| Formula | Symmetry | System | experiment | Theory | Computed band gap [eV] |
|---|---|---|---|---|---|
| Sc4Y | I4/m, No. 87 | - | - | WC | 0.00 |
| ordered Si0.5Ge0.5 | Fmmm, No. 69 | (001) slab, H-capped slab of thickness 14.6 Å | Si0.5Ge0.5 (alloy, amorphous): optical gap = 1.43 eV (film, hydrogenated a-Si,Ge:H, about 50 at.% Ge, magnetron sputtered, Tauc plot) | r²SCAN | 0.69 |
| As5Cd6K3PRb3 | P31m, No. 157 | - | - | CAM-B3LYP | 2.83 |
| CoIrLa6 | R-3, No. 148 | - | - | optPBE-vdW | 0.00 |
| Al4Pd3Pt9 | Amm2, No. 38 | - | - | WC | 0.00 |
| InGa4As2Sb3 | I-4m2 | - | - | HSE | 0.45 |
| Fe5Pd2Pt5 | - | thin film exposing the (100) face, thickness t ≈ 12 Å (ordered-cell indices), Ni substitution at the outermost Fe sites | - | HSE | 0.00 |
| Al4CoNi4Ti | Cm, No. 8 | (010) slab, 8.1 Å slab | - | HISS | 0.00 |